Calculated properties

Crystal & Space group & Case & Theory & Remark & Residual resistivity of one spin channel alone (spin parallel to the starting moments) [μΩ cm] & Residual resistivity of one spin channel alone (spin antiparallel to the starting moments) [μΩ cm] \\
\hline
cobalt monosilicide & P213, No. 198 & O atoms randomly occupying interstitial sites, 12.0 per 100 host sites, ferromagnetic initial configuration, static lattice, directionally averaged & PBEsol + Kubo-Greenwood & not checked against measurements; unreliable and perhaps mostly an artifact, as the method gives even the perfect crystal a sizable resistivity; the host has few or slow carriers, so it may be off severalfold; functionals differ widely on it; a cell changed shape, which a film might not allow; not fully relaxed & 660 & 730 \\
amorphous Co50W50 & - & melt-quenched, begun with parallel moments, atoms at rest & r2SCAN + Kubo-Greenwood on PBEsol geometries & the same calculation in PBEsol missed its lab check on glasses; this functional tends to overestimate metals' moments; a learned potential made the glass & 260 & 300 \\
structurally amorphous Ni45Al30N25 & - & melt-quench structure, initially aligned spins, no thermal disorder & LDA + Kubo-Greenwood on PBEsol geometries & the same calculation in PBEsol missed its lab check on glasses; the true value may be far higher, owing to localization; its elements have begun to separate, so it may depend on the cell's size; a learned potential made the glass & 560 & 560 \\
structurally amorphous Ni36Al24O40 & - & melt-quench structure, initially aligned spins, no thermal disorder & PBEsol + Kubo-Greenwood & this method missed its lab check on glasses; the cells have too few levels near the Fermi level for a sure extrapolation; the true value may be far higher, owing to localization; its elements have begun to separate, so it may depend on the cell's size; one sample has a void; a learned potential made the glass & 2900 & 920 \\
structurally amorphous Ni60Al15N25 & - & melt-quench structure, initially aligned spins, no thermal disorder & LDA + Kubo-Greenwood on PBEsol geometries & the same calculation in PBEsol missed its lab check on glasses; some light atoms bonded to each other; a learned potential made the glass & 430 & 430 \\